compound  method  remark  result
LaPd3(110) with a WC(10-10) overlayer  r²SCAN+rVV10  -  work of separation per unit area 3.67 J/m2; minimum distance across the interface d_min 1.97 Å; work function difference (WC minus LaPd3) 1.26 eV
AlGaN2(110) [wurtzite (10-10)] with a Pt(111) overlayer, lattice match 2  r²SCAN+rVV10  this method failed a lab check: work of separation  work of separation per unit area 2.56 J/m2
RbHoS2(11-20) deposited on Bi2O2Se(101)  r²SCAN+rVV10 with HSE06 band edges  4f levels left out  barrier height for holes going from RbHoS2 to Bi2O2Se 0.242 eV; barrier height for electrons going from Bi2O2Se to RbHoS2 2.45 eV
Nb2CS MAX phase  DFT-LDA  -  formation energy from the elements -0.96 eV atom⁻¹